[PBEsol] SrPbTi2S6 (P4/mmm), at 2 GPa: mean density of states in a window of roughly ±0.2 eV centred on E_F = 0.287 states/eV per atom
[rSCAN] ordered PdGe0.5Si0.5 (Pmn21), +1.5% equibiaxial strain in (001), other strain components zero: mean density of states in a window of roughly ±0.2 eV centred on E_F = 0.238 states/eV per atom
[PBE] TaWS4, sheet, +4.5% uniaxial strain along a shortest lattice vector, other dimensions held: mean density of states in a window of roughly ±0.2 eV centred on E_F = 0.379 states/eV per atom, strain energy = 22.83 meV/atom, in-plane uniaxial stress (+ tensile, − compressive) = 5.020 N/m
[PBE] Fe4Pt3Pd (Cmmm): mean density of states in a window of roughly ±0.2 eV centred on E_F = 0.665 states/eV per atom, spin polarization around the Fermi energy = -46.08 %, largest on-site spin moment = 2.945 μB
[PBE] Ta2Ru3Co3 (Pmmm), +2.25% [010]/[100] shear strain: mean density of states in a window of roughly ±0.2 eV centred on E_F = 1.090 states/eV per atom, strain energy = 3.643 meV/atom, shear stress component = 3.868 GPa
[PBEsol] CoNi (P4/mmm), (001)-plane biaxial strain: -0.75%: mean density of states in a window of roughly ±0.2 eV centred on E_F = 1.181 states/eV per atom, spin polarization around the Fermi energy = -72.39 %, largest on-site spin moment = 1.638 μB, strain energy = 1.160 meV/atom, mean in-plane stress (negative in compression) = -2.270 GPa; vs lab value: unstrained CoNi (Fm-3m): ordered moment 1.8 μB (for Co, neutron diffraction)
[PBE] CsCl-type PdMg (Pm-3m): mean density of states in a window of roughly ±0.2 eV centred on E_F = 0.458 states/eV per atom, mean Fermi velocity ⟨v_F⟩ = 7.900 10⁵ m/s, ħω_p (directional average) = 7.556 eV, ρ_0λ averaged over transport directions = 8.208 10⁻¹⁶ Ω m²
[r²SCAN+rVV10] MoSn2S6 (C2/m): mean density of states in a window of roughly ±0.2 eV centred on E_F = 0.236 states/eV per atom, spin polarization around the Fermi energy = 36.59 %, largest on-site spin moment = 1.438 μB
[PBEsol] ZrSi (Cmmm): mean density of states in a window of roughly ±0.2 eV centred on E_F = 0.469 states/eV per atom, mean Fermi velocity ⟨v_F⟩ = 4.791 10⁵ m/s
[PBE] half-Heusler MgCuBi (F-43m): mean density of states in a window of roughly ±0.2 eV centred on E_F = 0.196 states/eV per atom, mean Fermi velocity ⟨v_F⟩ = 8.281 10⁵ m/s
[r2SCAN] ScTa (P-3m1), at the lattice parameters of TiTa: mean density of states in a window of roughly ±0.2 eV centred on E_F = 0.975 states/eV per atom, mean Fermi velocity ⟨v_F⟩ = 2.563 10⁵ m/s
[LDA] Ca3PBi (Pmm2): mean density of states in a window of roughly ±0.2 eV centred on E_F = 0.367 states/eV per atom